First-principles data

compound  system  method  remark  log10 of the uptake rate on Cu(111) over that on SiOCH (150 °C)  log10 of the uptake rate on Cu(111) over that on SiOCH (250 °C)  log10 of the uptake rate on Cu(111) over that on SiOCH (350 °C)
bare Cu(111) vs. methylated a-SiO$_{2}$ as a SiOCH model (2.8 nm⁻² Si-CH$_{3}$, 1.4 nm⁻² OH)  initial uptake of HfI4 with no inhibitor, precursor pressure of 10 Pa  transition-state theory on rev-vdW-DF2//r2SCAN+rVV10 (no better than guessing on published processes)  this method missed its lab check on sticking probabilities; first steps on ideal surfaces, not a film's selectivity; one patch of a glass that a learned potential made; the slab may have a lower form; this approach missed its lab check on selectivity; uptake on Cu(111) may be too high  1.1  1.9  1.5